DFT results

formula	system	method	remark	initial-state O 1s core-level binding energy shift relative to the O average in the defect-free film [eV]	O 1s binding energy shift without final-state effects, relative to the same atom in the absence of the defect [eV]
amorphous InGaZnO4	O atom (bonded to 2 In and 1 Ga; 3.86 Å from the defect) at an O vacancy (charge +2; the missing O was bonded to 1 In, 1 Ga and 2 Zn; nearest metals Zn at 2.2 Å, Zn at 2.4 Å, In at 2.4 Å, Ga at 3.0 Å and In at 3.6 Å)	r2SCAN	not checked against measurements; a learned potential made the glass; includes a lasting rearrangement of the glass; without the cell's charged background, about 0.2 eV higher per unit of positive charge; with the core hole its sign may differ	-0.25	-0.25